DFT results

At the DFT-r2SCAN level, Cu6Au2Zn3 [P-1] shows a 3d-projected electron count per Cu site in the occupied bands of 9.8, a DOS-weighted average of E − E_F over occupied Cu 3d states of -2.89 eV, a 5d-projected electron count per Au site in the occupied bands of 9.8, a DOS-weighted average of E − E_F over occupied Au 5d states of -4.86 eV, a 3d-projected electron count per Zn site in the occupied bands of 10 and a DOS-weighted average of E − E_F over occupied Zn 3d states of -7.70 eV.
According to DFT-r2SCAN, orthorhombic Ca2MgAsP [No. 36] has a 4s-projected electron count per As site in the occupied bands of 1.8, a barycentre of the filled part of the As 4s band referenced to the valence band edge E_v of -9.71 eV, a 4p-projected electron count per As site in the occupied bands of 5.0, a barycentre of the filled part of the As 4p band referenced to the valence band edge E_v of -1.46 eV, a 3p-projected electron count per P site in the occupied bands of 5.0 and a barycentre of the filled part of the P 3p band referenced to the valence band edge E_v of -1.58 eV.